MACE-MPA-0 (machine-learned potential) run on La2VRh3As4 in P-4m2, neutral La vacancy, 30-atom cell, from the pure elements finished: formation energy = 4.0 eV
HISS run on YSiTe3, two-dimensional structure finished: ionization potential = 6.5 eV